Calculated properties

[DFT (r2SCAN)] K₂O₄PtRb (No. 119): unsigned quadrupole coupling constant (QCC) of O = 5.51 MHz, maximum oxygen nuclear quadrupole resonance (NQR) frequency = 1.65 MHz
[r2SCAN+rVV10] Cs3NaTh2S6 (C2/m): unsigned quadrupole coupling constant (QCC) of Th = 825 MHz, maximum thorium nuclear quadrupole resonance (NQR) frequency = 247 MHz
[DFT (r2SCAN)] AsNaO₄Sr (No. 62): unsigned quadrupole coupling constant (QCC) of Sr = 56.4 MHz, maximum strontium nuclear quadrupole resonance (NQR) frequency = 9.40 MHz, Vzz(As) = -3.34 ×10²¹ V/m², asymmetry parameter η of the As EFG tensor = 0.80, unsigned quadrupole coupling constant (QCC) of As = 25.1 MHz, maximum arsenic nuclear quadrupole resonance (NQR) frequency = 13.8 MHz
[DFT (r2SCAN)] HfPSbTi (No. 164): unsigned quadrupole coupling constant (QCC) of Ti = 4.97 MHz, maximum titanium nuclear quadrupole resonance (NQR) frequency = 1.06 MHz, Vzz(Sb) = -5.43 ×10²¹ V/m², asymmetry parameter η of the Sb EFG tensor = 0.00, unsigned quadrupole coupling constant (QCC) of Sb = 71.3 MHz, maximum antimony nuclear quadrupole resonance (NQR) frequency = 21.4 MHz